First-principles data

compound; space group; system; theory; shortest B-Mo distance [Å]
Mo; Im-3m, No. 229; substitutional-interstitial Cu-B pair (Cu on the Mo site), cell with 108 lattice sites, defect–defect distance 3.51 Å, 2 bridging host atoms, B 6-fold coordinated to Mo; DFT (r2SCAN); 1.98